Q: What does optB86b-vdW give for PoSe3 (P-3m1)?
A: The formation energy is 0.0 eV/atom.

Task: estimate the DFT-r2SCAN result for YAc2RhO7 (Cmcm).
Answer: formation energy -2.7 eV/atom

Task: estimate the r2SCAN+rVV10 result for TlBiS4 (P4/mcc) (no spin).
Answer: formation energy -0.3 eV/atom

Q: What does r2SCAN+rVV10 give for Pt2InTe3 (P-3m1)?
A: The formation energy is -0.5 eV/atom.